DFT results

Within ωB97M-V/SMD//B3LYP-D4 with no outer waters, aqueous [Ir(C2H4NO2)(H2O)4]²⁺ (octahedral, singlet, ligand bound by 1 amine N and 1 carboxyl O; ligand, in any protonation state: glycinate) is found to have an intrinsic atomic orbital (IAO) charge of the Ir atom of 1.32 e, an IAO partial charge summed over the glycinate ligand of -0.27 e, a mean IAO fragment charge per aquo ligand of 0.24 e and an IAO charge on the most positive H of 0.455 e.